We ran r2SCAN+U on MgMnP2O7 (space group P-1, #2) and found that its hole mass (at 11° from [1−10]) is 18 m_e and its hole mass (at 10° from [110]) is 22 m_e.
When Rb2FePu3O12 (space group C2/m, #12) is calculated with DFT (r2SCAN), the volume is 17.0 Å³ per atom.
We ran DFT (r2SCAN) on CrRhZnGa (space group F-43m) and found that its electrons per atom (filled shells, Ga 4s) is 1.2, its band centre from the Fermi level (filled shells, Ga 4s) is -7.35 eV, its electrons per atom (filled shells, Ga 4p) is 2.6 and its band centre from the Fermi level (filled shells, Ga 4p) is -3.62 eV.
When K2Na2IrO4 (space group P21/c) is calculated with DFT (r2SCAN), the shear modulus is 21.3 GPa, the Young's modulus is 56.0 GPa, the Poisson ratio is 0.32, the density is 4.43 g/cm³, the hydrostatic bulk modulus is 50.9 GPa and the universal anisotropy index is 1.3.